First-principles data

| Crystal | Space group | Method | Heat of formation [eV atom⁻¹] |
|---|---|---|---|
| MgZnBr$_{4}$ | Cmmm | PBEsol+D3(BJ) | -1.4 |